First-principles data

diiron silicide in P-3m1, no. 164, uniaxial strain ∥ [0001]: +1.6%
functional: HSE06
density of states within about 0.2 eV of the Fermi level: 0.330 states/eV per atom
spin polarisation near the Fermi level: -23.63 %
largest spin moment on one atom: 2.987 μB

InP in P63/mmc
functional: HSE12s
density of states within about 0.2 eV of the Fermi level: 0.248 states/eV per atom
mean Fermi velocity: 7.320 10⁵ m/s

In2LaPt in Cmcm
functional: PBEsol
density of states within about 0.2 eV of the Fermi level: 0.658 states/eV per atom
shear modulus (Hill average): 32.56 GPa
Young's modulus (Hill average): 87.21 GPa
Poisson's ratio (Hill average): 0.339
longitudinal speed of sound in a polycrystal: 3.626 km/s
transverse speed of sound in a polycrystal: 1.789 km/s

ZrNbSe4 (zirconium niobium selenide) in P2/m, no. 10, uniaxial strain ∥ [001]: +3%
functional: revTPSS
density of states within about 0.2 eV of the Fermi level: 0.464 states/eV per atom

TaTi3C2Ge2 in Pmm2, no. 25, uniaxial strain ∥ [001]: +1.6%
functional: r2SCAN
remark: doubtful: the average over energy may be far from the value at the Fermi level itself, and can even change the other way
density of states within about 0.2 eV of the Fermi level: 0.525 states/eV per atom

V8Au intermetallic in I4/mmm, no. 139, +2% uniaxial deformation along [001], cell otherwise fixed
functional: r2SCAN
density of states within about 0.2 eV of the Fermi level: 0.976 states/eV per atom
uniaxial stress, positive in tension: 5.413 GPa

Co3NiAl4 intermetallic in Im-3m, no. 229, same cell size and shape as Co3PtAl4
functional: PBEsol
density of states within about 0.2 eV of the Fermi level: 0.562 states/eV per atom
spin polarisation near the Fermi level: 27.20 %
largest spin moment on one atom: 0.308 μB

HfZrW2C4 (hafnium zirconium tungsten carbide) in P2/m, no. 10
functional: HSE06
density of states within about 0.2 eV of the Fermi level: 0.219 states/eV per atom

Ni5In2Bi in I4/mmm
functional: r2SCAN
density of states within about 0.2 eV of the Fermi level: 0.657 states/eV per atom

CrB-type vanadium monoboride in Cmcm, no. 63, uniaxial strain ∥ [100]: -2.25%
functional: HSE06
density of states within about 0.2 eV of the Fermi level: 0.198 states/eV per atom
mean Fermi velocity: 5.337 10⁵ m/s

Bi2PS in R-3m, no. 166
functional: AM05
remark: doubtful
density of states within about 0.2 eV of the Fermi level: 0.454 states/eV per atom

Mn2Ge (manganese germanide) in P6_3/mmc, no. 194
functional: WC
density of states within about 0.2 eV of the Fermi level: 0.942 states/eV per atom
spin polarisation near the Fermi level: -20.15 %
largest spin moment on one atom: 2.090 μB
magnetocrystalline anisotropy (positive for an easy axis): 0.171 meV/atom
magnetocrystalline anisotropy per volume (positive for an easy axis): 2.240 MJ/m³
orbital moment of the most magnetic element: 0.038 μB

oP10-iron tetraboride, uniaxial strain ∥ [010]: +2%
functional: PBEsol
density of states within about 0.2 eV of the Fermi level: 0.349 states/eV per atom
energy relative to the unstrained cell: 5.422 meV/atom
uniaxial stress, positive in tension: 12.43 GPa

V4Mo3Mn2 intermetallic in P-3m1, no. 164, at 8 GPa
functional: PBEsol
density of states within about 0.2 eV of the Fermi level: 0.500 states/eV per atom

Ga4N2AsSb in P-4m2, no. 115
functional: r2SCAN
density of states within about 0.2 eV of the Fermi level: 0.222 states/eV per atom

Co3Ir2Si5 (cobalt iridium silicide) in C2/m, no. 12, +1.6% uniaxial deformation along [100], cell otherwise fixed
functional: r2SCAN
density of states within about 0.2 eV of the Fermi level: 0.483 states/eV per atom
energy relative to the unstrained cell: 2.496 meV/atom
uniaxial stress, positive in tension: 4.166 GPa

Pd3In4 intermetallic in C2/m, no. 12
functional: MS-B86bl
density of states within about 0.2 eV of the Fermi level: 0.374 states/eV per atom

SnSi4C in Imm2, -3.6% biaxial strain in the (001) plane
functional: rSCAN
density of states within about 0.2 eV of the Fermi level: 0.205 states/eV per atom

NbO2 in I41/amd, +3% biaxial strain in the (001) plane
functional: LDA
density of states within about 0.2 eV of the Fermi level: 0.325 states/eV per atom

Co3Zn2Ga intermetallic in P-3m1, no. 164
functional: LDA
density of states within about 0.2 eV of the Fermi level: 1.120 states/eV per atom

antiperovskite FeCo3N
functional: LDA (VWN)
density of states within about 0.2 eV of the Fermi level: 0.854 states/eV per atom
spin polarisation near the Fermi level: -65.76 %
largest spin moment on one atom: 3.013 μB

Ti3MoRu3Co intermetallic in P4mm, no. 99, (100) plane strained biaxially by +3%
functional: PBEsol
density of states within about 0.2 eV of the Fermi level: 0.614 states/eV per atom
spin polarisation near the Fermi level: -11.18 %
largest spin moment on one atom: 1.264 μB
energy relative to the unstrained cell: 31.21 meV/atom
mean in-plane stress, positive in tension: 11.70 GPa

TiMoAs2 (titanium molybdenum arsenide) in Pmc2_1, no. 26
functional: MS-B86bl
density of states within about 0.2 eV of the Fermi level: 0.406 states/eV per atom

LaYTi2O6 (lanthanum yttrium titanium oxide) in P4/mmm, no. 123, same cell size and shape as LaYSc2O6
functional: SCAN
density of states within about 0.2 eV of the Fermi level: 0.479 states/eV per atom